Q: What does transition-state theory on optB88-vdW//r2SCAN+rVV10 give for bis(cyclopentadienyl)dimethylhafnium adsorbed on a full inhibitor layer of acetic acid (bound by AcOH + OH* → C2H3O2* + H2O; 6.7 per nm²), less one molecule per cell, on amorphous HfO₂ surface with an OH density of 6.7 nm⁻² (supercell area 1.19 nm², p_gas = 10 Pa) (remark: not checked against measurements; one patch of a glass that a learned potential made; with estimated vibrations)?
A: The log10 of the equilibrium fractional coverage by the intact molecule at 250 °C, ignoring reactions is -5.9.

Q: What does r2SCAN-D4//PBE0-D3(BJ) give for the gas-phase reaction TiCl3(NC4H8) → TiCl3 + NC4H8 (NC4H8: pyrrolidino) (remark: not checked against measurements)?
A: The bond dissociation enthalpy, ΔH_298 is 305.8 kJ mol⁻¹.